First-principles data

crystal	space group	case	functional	remark	result
amorphous In-Zn oxide (In:Zn = 5:1)	-	In atom (with a share of the trapped electrons; neighbours O at 2.11, 2.18 and 2.20 Å; nearest metal Zn at 2.90 Å; 1.57 Å from the defect) at an O vacancy (charge 0; the missing O was bonded to 2 In and 2 Zn; nearest metals In at 1.6 Å, Zn at 1.9 Å, In at 2.2 Å, Zn at 2.7 Å and In at 3.8 Å)	LAK ΔSCF on r2SCAN geometries	not checked against measurements; a learned potential made the glass; it may ionize in a larger cell	In 3d core-level shift (CLS) from the mean In binding energy in the pristine film -0.19 eV
amorphous In-Ga-Zn oxide (In:Ga:Zn = 1:1:2)	-	metal atom (of those within 4 Å) whose 1s level changes most at an O vacancy (charge +2)	LAK ΔSCF on r2SCAN geometries	not checked against measurements; a learned potential made the glass; without the cell's charged background, about 0.2 eV higher per unit of positive charge; most sites include a lasting rearrangement of the glass	In 3d binding energy minus its mean value in the defect-free film (averaged over 7 In sites) 0.22 eV; ΔE_B(In 3d) relative to the In average in the defect-free film (minimum of 7 In sites) -0.49 eV; E_b(In 3d, highest of 7 In sites) − E_b(In 3d, defect-free film mean) 0.83 eV
amorphous InGaO_x (In/Ga = 1/2)	-	In atom (with a share of the trapped electrons; neighbours O at 2.08, 2.12 and 2.17 Å; nearest metal Ga at 2.51 Å; 5.37 Å from the defect) at an O vacancy holding one H (charge -1; as H on metal; the missing O was bonded to 3 Ga; nearest metals Ga at 1.6 Å, Ga at 2.1 Å, Ga at 2.9 Å, In at 3.1 Å and In at 3.4 Å)	r2SCAN ΔSCF	not checked against measurements; a learned potential made the glass; metals trap two of the electrons, and in HSE06 such forms are almost never as stable as charge +1; includes a lasting rearrangement of the glass; without the cell's charged background, about 0.2 eV higher per unit of positive charge	In 3d core-level shift (CLS) from the mean In binding energy in the pristine film -0.11 eV
a-In–Ga–Zn–O with cation ratio In:Ga:Zn = 3:1:1	-	In atom (neighbours O at 2.06, 2.13, 2.13, 2.14 and 2.23 Å; nearest metal In at 3.14 Å; 2.22 Å from the defect) at an O vacancy (charge +2; the missing O was bonded to 2 In and 1 Ga; nearest metals Ga at 2.1 Å, In at 2.2 Å, In at 2.3 Å, In at 3.1 Å and Zn at 3.4 Å)	HSE06 ΔSCF on r2SCAN geometries	not checked against measurements; a learned potential made the glass; without the cell's charged background, about 0.2 eV higher per unit of positive charge	In 3d core-level shift (CLS) from the mean In binding energy in the pristine film 0.23 eV
monoclinic HfO2	No. 14	complex formed by a F substitutional on O and an In substitutional on Hf, charge -2, on the O site with 3 Hf at 2.04 to 2.14 Å, atom: In with 4 O at 2.13 to 2.70 Å, part of the defect	PBEsol ΔSCF on r2SCAN geometries	such values missed their lab check, which had only other elements	In 3d binding energy minus that of indium substituting for hafnium in charge state -1 -0.53 eV
a-In–Ga–Zn–O with cation ratio In:Ga:Zn = 10:1:1	-	In atom (neighbours O at 2.10, 2.14, 2.14 and 2.21 Å; H at 1.80 Å; nearest metal In at 3.32 Å; 1.8 Å from the defect) at an O vacancy with one H 3.1 Å away (charge -1; as H on metal; the missing O was bonded to 4 In; the metals nearest to the vacant site are In at 1.7 Å, In at 1.9 Å, In at 2.2 Å, In at 3.1 Å and In at 3.7 Å)	LAK ΔSCF on r2SCAN geometries	not checked against measurements; a learned potential made the glass; it may ionize in a larger cell; metals trap two of the electrons, and in HSE06 such forms are almost never as stable as charge +1; without the cell's charged background, about 0.2 eV higher per unit of positive charge	In 3d core-level shift (CLS) from the mean In binding energy in the pristine film 0.15 eV
a-In–Ga–Zn–O with cation ratio In:Ga:Zn = 3:1:2	-	In atom (with a share of the trapped electrons; neighbours O at 2.16, 2.23, 2.27, 2.28 and 2.36 Å; nearest metal In at 3.05 Å; 1.74 Å from the defect) at an O vacancy with one H 2.0 Å away (charge -1; as H on metal; the missing O was bonded to 3 In; the metals nearest to the vacant site are In at 1.7 Å, In at 1.7 Å, In at 2.2 Å, Ga at 3.6 Å and Ga at 3.6 Å)	LAK ΔSCF on r2SCAN geometries	not checked against measurements; a learned potential made the glass; metals trap two of the electrons, and in HSE06 such forms are almost never as stable as charge +1; without the cell's charged background, about 0.2 eV higher per unit of positive charge	In 3d core-level shift (CLS) from the mean In binding energy in the pristine film -0.09 eV
In2O3 (amorphous)	-	In atom (neighbours O at 2.07, 2.18, 2.18, 2.29 and 2.31 Å; H at 1.91 Å; nearest metal In at 3.16 Å; 1.91 Å from the defect) at an O vacancy holding two H (charge 0; as two H on metals; the missing O was bonded to 4 In; nearest metals In at 2.1 Å, In at 2.2 Å, In at 2.4 Å, In at 2.9 Å and In at 3.9 Å)	LAK ΔSCF on r2SCAN geometries	not checked against measurements; a learned potential made the glass	In 3d core-level shift (CLS) from the mean In binding energy in the pristine film -0.16 eV
a-In–Ga–Zn–O with cation ratio In:Ga:Zn = 1:3:2	-	In atom (with a share of the trapped electrons; neighbours O at 2.15, 2.26, 2.30, 2.37 and 2.62 Å; nearest metal In at 2.90 Å; 2.84 Å from the defect) at interstitial H (charge -1; as a hydroxyl; nearest metals Zn at 2.6 Å, Zn at 2.7 Å, Ga at 2.7 Å, In at 2.8 Å and Ga at 2.9 Å)	HSE06 ΔSCF on r2SCAN geometries	not checked against measurements; a learned potential made the glass; metals trap two of the electrons, and in HSE06 such forms are almost never as stable as charge +1; without the cell's charged background, about 0.2 eV higher per unit of positive charge	In 3d core-level shift (CLS) from the mean In binding energy in the pristine film 0.06 eV
amorphous In-Zn oxide (In:Zn = 1:5)	-	In atom (neighbours O at 2.14, 2.17, 2.23, 2.31 and 2.34 Å; H at 1.81 Å; nearest metal Zn at 2.75 Å; 1.81 Å from the defect) at interstitial H (charge -1; as H on metal; nearest metals In at 1.8 Å, Zn at 1.8 Å, Zn at 2.8 Å, Zn at 2.9 Å and Zn at 3.0 Å)	LAK ΔSCF on r2SCAN geometries	not checked against measurements; a learned potential made the glass; usually not the lowest form at this charge; without the cell's charged background, about 0.2 eV higher per unit of positive charge	In 3d core-level shift (CLS) from the mean In binding energy in the pristine film -0.46 eV
amorphous InZnO_x (In/Zn = 1/2)	-	In atom (with a share of the trapped electrons; neighbours O at 2.11, 2.16 and 2.39 Å; nearest metal In at 3.10 Å; 3.88 Å from the defect) at an O vacancy holding one H (charge -1; as H on metal; the missing O was bonded to 2 In and 2 Zn; nearest metals Zn at 1.9 Å, In at 2.1 Å, Zn at 2.4 Å, In at 2.5 Å and Zn at 2.9 Å)	LAK ΔSCF on r2SCAN geometries	not checked against measurements; a learned potential made the glass; it may ionize in a larger cell; metals trap two of the electrons, and in HSE06 such forms are almost never as stable as charge +1; includes a lasting rearrangement of the glass; without the cell's charged background, about 0.2 eV higher per unit of positive charge	In 3d core-level shift (CLS) from the mean In binding energy in the pristine film -0.62 eV
a-InGaZnO4 model prepared by cooling at 3 K/ps	-	In atom (with a share of the trapped electrons; neighbours O at 2.24, 2.29 and 2.39 Å; nearest metal Zn at 3.03 Å; 4.14 Å from the defect) at interstitial H (charge -1; as a hydroxyl; nearest metals Ga at 2.4 Å, Ga at 2.4 Å, Zn at 2.6 Å, Ga at 3.2 Å and Ga at 3.3 Å)	LAK ΔSCF on r2SCAN geometries	not checked against measurements; a learned potential made the glass; it may ionize in a larger cell; metals trap two of the electrons, and in HSE06 such forms are almost never as stable as charge +1; without the cell's charged background, about 0.2 eV higher per unit of positive charge	In 3d core-level shift (CLS) from the mean In binding energy in the pristine film -0.79 eV
amorphous In-Ga oxide (In:Ga = 2:1)	-	In atom (neighbours O at 2.12, 2.12, 2.17, 2.18 and 2.44 Å; H at 1.93 Å; nearest metal Ga at 3.06 Å; 1.93 Å from the defect) at interstitial H (charge -1; as H on metal; nearest metals In at 1.9 Å, In at 1.9 Å, Ga at 2.3 Å, In at 3.2 Å and Ga at 3.3 Å)	HSE06 ΔSCF on r2SCAN geometries	not checked against measurements; a learned potential made the glass; usually not the lowest form at this charge; without the cell's charged background, about 0.2 eV higher per unit of positive charge	In 3d core-level shift (CLS) from the mean In binding energy in the pristine film -0.03 eV
a-In–Ga–Zn–O with cation ratio In:Ga:Zn = 5:1:6	-	In atom (with a share of the trapped electrons; neighbours O at 2.11, 2.16, 2.22, 2.34 and 2.42 Å; nearest metal In at 2.90 Å; 2.87 Å from the defect) at interstitial H (charge -1; as a hydroxyl; nearest metals Zn at 2.3 Å, Zn at 2.4 Å, Zn at 2.5 Å, In at 2.9 Å and Zn at 2.9 Å)	HSE06 ΔSCF on r2SCAN geometries	not checked against measurements; a learned potential made the glass; it may ionize in a larger cell; metals trap two of the electrons, and in HSE06 such forms are almost never as stable as charge +1; includes a lasting rearrangement of the glass; without the cell's charged background, about 0.2 eV higher per unit of positive charge	In 3d core-level shift (CLS) from the mean In binding energy in the pristine film -0.47 eV
a-HfO2/a-In3GaZn2O8 stack	-	In atom (bonded to 1 H at 1.83 Å and 4 O at 2.02 to 2.19 Å; bonded to the added H; 1.3 Å into the amorphous In3GaZn2O8 from the interface) at an O vacancy with added 2 H (charge +2; 1.3 Å into the amorphous In3GaZn2O8 from the interface) in a stack	HSE06 ΔSCF	atoms' shifts narrowly missed their lab check; one small model of the interface	defect-induced shift in the In 3d binding energy of the same atom 0.47 eV
a-In–Ga–Zn–O with cation ratio In:Ga:Zn = 2:1:3	-	In atom (with a share of the trapped electrons; neighbours O at 2.16, 2.17, 2.25, 2.26 and 2.61 Å; nearest metal Zn at 2.62 Å; 2.06 Å from the defect) at an O vacancy (charge 0; the missing O was bonded to 2 In and 1 Zn; nearest metals Zn at 1.3 Å, In at 2.1 Å, In at 2.2 Å, Ga at 2.9 Å and Ga at 3.0 Å)	HSE06 ΔSCF on r2SCAN geometries	not checked against measurements; a learned potential made the glass	In 3d core-level shift (CLS) from the mean In binding energy in the pristine film -0.70 eV
a-In–Ga–Zn–O with cation ratio In:Ga:Zn = 4:1:1	-	metal with a share of the trapped electrons at an O vacancy holding one H (charge -1; with two electrons trapped on metals)	r2SCAN ΔSCF	not checked against measurements; a learned potential made the glass; without the cell's charged background, about 0.2 eV higher per unit of positive charge; most sites may ionize in a larger cell; some sites aren't minima in HSE06; some sites include a lasting rearrangement of the glass; most sites are probably less stable than at charge +1	site-averaged In 3d CLS in 3-fold oxygen coordination (5 sites, site BE minus mean In BE in the defect-free film) -0.20 eV; site-averaged In 3d CLS in 4-fold oxygen coordination (18 sites, site BE minus mean In BE in the defect-free film) -0.34 eV; mean core-level binding-energy shift ΔE_B of In 3d (4 sites bonded to 4 O and 1 H, zero at the In average of the defect-free film) -0.18 eV; site-averaged In 3d CLS in 5-fold oxygen coordination (4 sites, site BE minus mean In BE in the defect-free film) -0.20 eV
amorphous InGaO_x (In/Ga = 3/1)	-	In atom (neighbours O at 2.11, 2.14, 2.27, 2.28 and 2.37 Å; H at 1.84 Å; nearest metal Ga at 3.30 Å; 1.84 Å from the defect) at interstitial H (charge -1; as H on metal; nearest metals In at 1.8 Å, In at 2.1 Å, In at 2.8 Å, In at 2.9 Å and In at 3.5 Å)	r2SCAN ΔSCF	not checked against measurements; a learned potential made the glass; usually not the lowest form at this charge; without the cell's charged background, about 0.2 eV higher per unit of positive charge	In 3d core-level shift (CLS) from the mean In binding energy in the pristine film -0.01 eV
amorphous In-Zn oxide (In:Zn = 1:3)	-	In atom (with a share of the trapped electrons; neighbours O at 2.12, 2.17, 2.25 and 2.30 Å; nearest metal In at 2.85 Å; 4.11 Å from the defect) at interstitial H (charge -1; as a hydroxyl; nearest metals Zn at 2.5 Å, In at 2.5 Å, Zn at 2.6 Å, In at 2.7 Å and Zn at 2.7 Å)	HSE06 ΔSCF on r2SCAN geometries	not checked against measurements; a learned potential made the glass; it may ionize in a larger cell; metals trap two of the electrons, and in HSE06 such forms are almost never as stable as charge +1; without the cell's charged background, about 0.2 eV higher per unit of positive charge	In 3d core-level shift (CLS) from the mean In binding energy in the pristine film -0.75 eV
amorphous In-Ga oxide (In:Ga = 1:1)	-	In atom (neighbours O at 2.07, 2.12, 2.16, 2.33 and 2.40 Å; H at 1.81 Å; nearest metal Ga at 3.01 Å; 1.81 Å from the defect) at an O vacancy holding one H (charge -1; as H on metal; the missing O was bonded to 2 In and 1 Ga; nearest metals Ga at 1.5 Å, In at 1.8 Å, In at 2.3 Å, Ga at 3.0 Å and Ga at 3.3 Å)	r2SCAN ΔSCF	not checked against measurements; a learned potential made the glass; it may ionize in a larger cell; metals trap two of the electrons, and in HSE06 such forms are almost never as stable as charge +1; without the cell's charged background, about 0.2 eV higher per unit of positive charge	In 3d core-level shift (CLS) from the mean In binding energy in the pristine film -0.62 eV
a-In–Ga–Zn–O with cation ratio In:Ga:Zn = 1:2:1	-	metal with a share of the trapped electrons at interstitial H (charge -1; with two electrons trapped on metals)	HSE06 ΔSCF on r2SCAN geometries	not checked against measurements; a learned potential made the glass; without the cell's charged background, about 0.2 eV higher per unit of positive charge; some sites may ionize in a larger cell; most sites include a lasting rearrangement of the glass; most sites are probably less stable than at charge +1	site-averaged In 3d CLS in 3-fold oxygen coordination (9 sites, site BE minus mean In BE in the defect-free film) -0.38 eV; site-averaged In 3d CLS in 4-fold oxygen coordination (13 sites, site BE minus mean In BE in the defect-free film) -0.51 eV; site-averaged In 3d CLS in 5-fold oxygen coordination (4 sites, site BE minus mean In BE in the defect-free film) -0.48 eV
bilayer model 2 of a-SiO2 on top of a-InGaZnO4	-	In atom (bonded to 5 O at 2.05 to 2.23 Å and 1 F at 2.20 Å; bonded to the added F; 2.6 Å into the amorphous InGaZnO4 from the interface) at an O vacancy with added F (charge +1; 3.5 Å into the amorphous InGaZnO4 from the interface) in a stack	HSE06 ΔSCF	atoms' shifts narrowly missed their lab check; one small model of the interface	defect-induced shift in the In 3d binding energy of the same atom 0.75 eV
amorphous InZnO_x (In/Zn = 2/1)	-	nearest metal to an H on metal at an O vacancy holding two H (charge +2)	r2SCAN ΔSCF	not checked against measurements; a learned potential made the glass; without the cell's charged background, about 0.2 eV higher per unit of positive charge; some sites include a lasting rearrangement of the glass	In 3d binding energy minus its mean value in the defect-free film (averaged over 6 In sites) -0.03 eV; ΔE_B(In 3d) relative to the In average in the defect-free film (minimum of 6 In sites) -0.33 eV; E_b(In 3d, highest of 6 In sites) − E_b(In 3d, defect-free film mean) 0.27 eV
zinc-blende InP	No. 216	Hg substitutional on In, charge -1, atom: In with 4 P at 2.53 to 2.57 Å, 4.2 Å from the defect	PBEsol ΔSCF on r2SCAN geometries	such values missed their lab check, which had only other elements; one k-point can split like atoms by about 0.3 eV	In 3d core-level shift (CLS) referenced to the ideal bulk crystal -0.28 eV